Calculated properties

orthorhombic MgPb2SSe2 (Imm2), (010) face, 11.8 Å slab / HSE06 / IP 4.52 eV
CsCrVCl6 (P312), (11-20) surface, 12.4 Å film / BEEF-vdW / IP 5.33 eV
rhombohedral ScI3 (R-3), 2D sheet, 1-layer-thick film / r²SCAN+D3(BJ) / IP 6.54 eV
NaTlO2 (I41/amd), (101) surface, 8.5 Å film / r²SCAN / IP 4.90 eV
HgBiAs, (11-20) film, about 8 Å thick, with Zn for the outermost Hg / r²SCAN / IP 4.16 eV
GeSi2 (Pmna), (001) surface, 8.3 Å film, hydrogen-capped / r²SCAN / IP 5.00 eV
rhombohedral CaHfO3 (R-3), (10-11) face, 9.1 Å slab / LDA / IP 5.50 eV
orthorhombic Ag2S3 (Fdd2), (100) face, 9.0 Å slab / LDA / IP 5.71 eV
orthorhombic EuH2 (Pnma), (010) face, 7.3 Å slab / r²SCAN / IP 1.80 eV
rhombohedral CsBiSTe (R3m), (11-20) face, 13.0 Å slab / r²SCAN / IP 4.20 eV
V3Se4 (C2/m), (010) surface, 6.7 Å film / r²SCAN (remark: not the ground state; doubtful) / IP 5.07 eV
trigonal BiSeBr (P3m1), 2D sheet, 1-layer-thick film / HLE17 (remark: doubtful) / IP 7.69 eV
monoclinic GaBNP (C2/m), 2D sheet, 1-layer-thick film / LDA / IP 5.79 eV
BaYb2NiO5 (Immm), (100) surface, 5.5 Å film / PBEsol (remark: doubtful: the cells may be in different spin or electronic states, so their differences needn't come from the stated change; 4f levels left out) / IP 3.21 eV
MgTl2Cl4 (C2/m), (100) surface, 11.6 Å film / MS0 / IP 6.54 eV
monoclinic YMoN3 (P2_1/m), (110) face, 8.9 Å slab / HISS+SOC / IP 6.38 eV
Ga4AlN2P3, (11-20)-cut slab, thickness: approx. 7 Å, indexing: ordered cell, substitution: As for outermost P / HSE06 / IP 5.81 eV
CsBrF6 (R-3m), (11-20) surface, 11.5 Å film / r²SCAN-L / IP 7.93 eV
monoclinic Ti2TeSe6 (C2/m), 2D sheet, 3L / HSE06+D3(BJ) / IP 5.57 eV
monoclinic CdGa2GeO6 (C2/c), (001) face, 5.2 Å slab / PBEsol+D3(BJ) / IP 6.76 eV
rhombohedral MnHgTe2 (R-3m), (11-20) face, 3.8 Å slab / HSEsol (remark: doubtful: this k-mesh is coarse for a metal) / IP 5.64 eV
vacancy-ordered double perovskite Cs2HfBr6 (Fm-3m), (111) face, 12.4 Å slab / HSE06 / IP 7.07 eV
monoclinic AuNbS3 (P2_1/m), 2D sheet, 2L / rVV10 / IP 5.74 eV
monoclinic HfSn3S4Se4 (Cm), 2D sheet, 1-layer-thick film / r²SCAN+rVV10+SOC / IP 6.44 eV
orthorhombic CsHO (Pnma), (100) face, 6.6 Å slab / HISS+SOC / IP 5.06 eV
CuPt-ordered Ga2PAs, (11-20) face, 3.9 Å slab / LDA / IP 5.59 eV
monoclinic TlPO3 (P2_1/c), (001) face, 6.0 Å slab / HSE12s / IP 7.71 eV
MgZnSSe (R3m), (11-20) surface, 4.0 Å film / HSE06@PBE / IP 6.98 eV
B2PSb (R3m), (11-20) surface, 3.5 Å film / sX-LDA / IP 5.87 eV
orthorhombic InBr2 (Pnna), (001) face, 5.2 Å slab / r²SCAN+SOC / IP 6.79 eV
Sr4PbSe5 (I4/m), (100) surface, 19.6 Å film / r²SCAN / IP 4.46 eV
trigonal MgCd3Zn2S6 (P31m), (10-10) face, 17.9 Å slab / vdW-DF-cx / IP 6.11 eV